{"formula": "gas-phase reaction Rh(iPr-amd)(CO)2 + H2 → RhH(CO)2 + HiPr-amd", "case": "iPr-amd: N,N'-diisopropylacetamidinato", "xc": "ωB97M(2)//PBE0-D3(BJ)", "remark": "not checked against measurements; the saddle lies below the separated products; oxidative addition wasn't searched", "activation enthalpy at 298 K (one step, from separated reactants) [kJ/mol]": 87.2}
{"formula": "a-InGaZnO4:H_i", "case": "H in a hydroxyl, charge state q = -1, hydroxyl O attached to Ga at 1.92 Å and to In at 2.22 Å, next O 2.06 Å from this H", "xc": "r2SCAN", "remark": "a learned potential made the glass; this method's wavenumbers just missed their lab check", "harmonic O-H stretch wavenumber [cm-1]": 3573, "O-H bond length [Å]": 0.975, "Bader charge of H [e]": 0.61}
{"formula": "CH3Cl adsorbate on TaSi2(10-12), Si-terminated", "xc": "RPBE//rev-vdW-DF2", "remark": "the same calculation in rev-vdW-DF2 missed its lab check", "adsorption energy (negative if bound) [eV]": 0.21, "formation energy (against CH4(g), HCl(g) and H2(g)) [eV]": 1.14}
{"formula": "Si–N bond cleavage by aqueous OH⁻ in the silicon nitride cluster model Si(NH2)2F-NHSiH3", "case": "1 further explicit water, etchant at 1 mol/L, associative path", "xc": "B3LYP-D4/C-PCM", "remark": "this method missed its lab check; with so few waters the separated reactants lie too high, so the etchant seems too reactive; ωB97M-V's Si-N barriers are far below those from measured etch rates", "Gibbs energy rise at 25 °C (between the two points that set ωB97M-V's barrier) [kJ/mol]": 40.7}
{"formula": "bare monoclinic ZrO2(-111)", "case": "ordered monolayer of the carboxylic acid C11H5F17O2 (R-COOH → RCOO* + H*, R = 1H,1H,2H,2H-perfluorodecyl, H* on a surface anion)", "xc": "optB88-vdW on rev-vdW-DF2 geometries", "remark": "not checked against measurements; a small difference, which magnifies errors", "reaction energy per added molecule (on going from 2.25 to 3.38 per nm², negative if favourable) [eV]": -3.1}
{"formula": "Si(100)-2×1 with the dangling bond of every dimer atom saturated by one Cl", "case": "etch step (*Si)2(*SiCl)SiCl + HCl(g) → (*Si)2SiCl2 + *SiHCl (HCl breaking the Si-Si dimer bond; biaxially strained by -2%), simulation box with 1.14 nm² in-plane area", "xc": "r2SCAN+rVV10", "remark": "not checked against measurements", "adsorption energy before reaction (negative if bound) [eV]": -0.16, "reaction energy (from the separated reactants to the product) [eV]": 0.16}
{"formula": "substitutional Mg at the Co site 0.1 Å below the Co/Si-terminated CoSi(100) surface", "case": "Mg displaced from the lattice site after relaxation", "xc": "rev-vdW-DF2", "height of Mg above the clean surface's top atoms [Å]": 0.72, "displacement of Mg from the lattice site [Å]": 0.80, "distance from Mg to the nearest Si [Å]": 2.59, "distance from Mg to the nearest Co [Å]": 2.82, "Bader charge of Mg [e]": 1.37, "largest displacement of a host atom [Å]": 0.18}
{"formula": "α-cristobalite SiO2(101) with 4.9 F per nm²", "case": "etch step (*O)3SiF + H2O(g) → (*O)2SiF(OH) + *OH (H2O breaking the Si-O back bond), 1.63 nm² cell", "xc": "r2SCAN+rVV10", "remark": "charges from the smooth valence density", "total Bader charge of the atoms that came from the gas (at the transition state) [e]": -0.03, "total Bader charge of the atoms that came from the gas (with the products adsorbed) [e]": -0.08}